crystal; case; method; remark; barrier to diffuse 10 Å from its lowest-energy site [eV]
an extra Ir atom in amorphous Ta2O5; charge 0, mean over cells; DD-PBE0 on r2SCAN geometries; "not checked against measurements; a learned potential made the glass"; 1.46
interstitially incorporated La in amorphous SnO2; charge +3, mean over cells; r2SCAN+rVV10 on r2SCAN geometries; "not checked against measurements; a learned potential made the glass"; 4.99
interstitially incorporated Rh in amorphous Ta3N5; charge +3, mean over cells; DD-PBE0 on r2SCAN geometries; "not checked against measurements; a learned potential made the glass; charge or spin leaves the guest in some cells; a lower path may be missing"; 2.79
interstitially incorporated Ca in amorphous La2Si2O7; charge +2, mean over cells; r2SCAN+rVV10 on r2SCAN geometries; "not checked against measurements; a learned potential made the glass"; 2.33